Simulation summary

Compound, Space group, Case, Theory, Remark, Result
CaIn2PbBr6, R3, "neutral Br monovacancy (site 1 of 2), 30-atom cell", DFT-PBEsol, -, net magnetic moment of the simulation cell (spin only) 1 μ_B; largest on-site spin moment 0.137 μ_B
AlVO4, P2/c, "neutral O vacancy (next to 2 Al and 1 V), 24-atom cell", TASK, -, net magnetic moment of the simulation cell (spin only) 2 μ_B; largest on-site spin moment 1.034 μ_B
zincblende zinc sulfide, -, "Co substituting for Zn, 25% Co", vdW-DF-C09, -, net magnetic moment of the simulation cell (spin only) 3 μ_B; largest on-site spin moment 2.322 μ_B
Ca3Gd4O9, R3, "Na substituting for Ca (site 2 of 3), 1 in 6", DFT-PBEsol, -, net magnetic moment of the simulation cell (spin only) 55 μ_B; largest on-site spin moment 6.848 μ_B
Ag2SiS3, P21/c, "Mn substituting for Ag (3-fold site), 1 in 8", DFT-PBEsol, -, net magnetic moment of the simulation cell (spin only) 4.083 μ_B; largest on-site spin moment 3.517 μ_B
Cs2TeCl4I2, I4/m, "neutral Te on the I site, 36-atom cell", MVS, -, net magnetic moment of the simulation cell (spin only) 1.007 μ_B; largest on-site spin moment 0.489 μ_B
silica, I-42d, "Pt substituting for Si, 1 in 16", DFT-PBEsol, -, net magnetic moment of the simulation cell (spin only) 2 μ_B; largest on-site spin moment 0.766 μ_B
scheelite hafnium germanate, -, "As substituting for O, 1 in 16", BEEF-vdW, -, net magnetic moment of the simulation cell (spin only) 1 μ_B; largest on-site spin moment 0.223 μ_B
sillimanite (Al2SiO5), Pnma, "Cr substituting for Al (6-fold site), 1 in 8", TASK, -, net magnetic moment of the simulation cell (spin only) 2.996 μ_B; largest on-site spin moment 3.028 μ_B
Na3InCl6, R-3, "Se substituting for Cl, 1 in 18", AM05, -, net magnetic moment of the simulation cell (spin only) 1 μ_B; largest on-site spin moment 0.514 μ_B
CrRh7, Fm-3m, "neutral Cr monovacancy, 32-atom cell", DFT-r2SCAN, doubtful, net magnetic moment of the simulation cell (spin only) 5.285 μ_B
rocksalt magnesium selenide, -, "Mo substituting for Mg, 1 in 27", PBEsol+SOC, "doubtful: the moment doesn't fit the electron count, so bands are partly filled on this k-mesh", net magnetic moment of the simulation cell (spin only) 2.743 μ_B; largest on-site spin moment 2.130 μ_B; maximum absolute local orbital moment 0.071 μ_B